crystal; space group; case; method; result
triclinic BiTaO4; -; Pt_Bi defect (site 2 of 2), 1/4 substitution; HSE06; "lattice constant a 5.628 Å; lattice constant b 7.796 Å; lattice constant c 7.795 Å; mean distance from the doped site to its 7 nearest neighbours 2.438 Å; change in volume per atom 1.974 %"
rhombohedral SrTa3O6; No. 160; K_Sr defect, 1/5 substitution; r2SCAN; "lattice constant a 12.15 Å; lattice constant c 2.813 Å; mean distance from the doped site to its 8 nearest neighbours 2.649 Å; change in volume per atom -0.155 %"
rhombohedral SrPt4Ga2Al; No. 166; -; r2SCAN; "lattice constant a 4.285 Å; lattice constant c 27.48 Å"
Hf2IrSi2; C2/m; Al substituting for Si, 1 in 12; r2SCAN; "lattice constant a 8.816 Å; lattice constant b 8.841 Å; lattice constant c 4.171 Å; mean distance from the doped site to its 9 nearest neighbours 2.693 Å; change in volume per atom 0.664 %"
tetragonal NbPd3Zn2; No. 123; Mo_Nb defect, 1/4 substitution; r2SCAN; "lattice constant a 2.845 Å; lattice constant c 10.78 Å; mean distance from the doped site to its 12 nearest neighbours 2.830 Å; change in volume per atom -0.724 %"
tetragonal La4Al2O; No. 139; -; r2SCAN; "lattice constant a 4.901 Å; lattice constant c 16.83 Å; density 5.139 g/cm³; mean distance to the nearest neighbour 2.808 Å; mean distance from Al to its 9 nearest neighbours 3.408 Å"
Cr2WMoC4; Pmm2; Ni substituting for Cr (site 2 of 2), 1 in 8; r2SCAN; "lattice constant a 2.739 Å; lattice constant b 2.827 Å; lattice constant c 9.696 Å; mean distance from the doped site to its 6 nearest neighbours 2.165 Å; change in volume per atom 0.351 %"
hexagonal Hf6RuGa2; No. 189; -; r2SCAN; "lattice constant a 7.830 Å; lattice constant c 3.317 Å"